Calculated properties

HISS predicts that CeRh2Ge2 [I4/mmm] has a computed band gap of 0.0 eV.

r²SCAN predicts that In2Ga2Al2PN5 [#5] has a computed band gap of 0.6 eV.

HSE predicts that Ru2TaNbC3 [#2] has a computed band gap of 0.0 eV.

HSE12s gives Hg2SnGeAs4 [#82] a computed band gap of 0.0 eV.

HISS predicts that a (10-10)-oriented film of Nb4V2C3 (approximately 9 Å in thickness, {11-20}-oriented in the parent hexagonal frame, tungsten in place of the outermost niobium) has a computed band gap of 0.0 eV.

PBEsol+D3(BJ) gives the In2Ga3P2Sb3 (010) surface [#8] (6.4 Å slab) a computed band gap of 0.3 eV.

HSE gives LaSb2O4Br [#123] a computed band gap of 1.3 eV.

r2SCAN-L gives BaIrNiAs2 [#119] a computed band gap of 0.0 eV.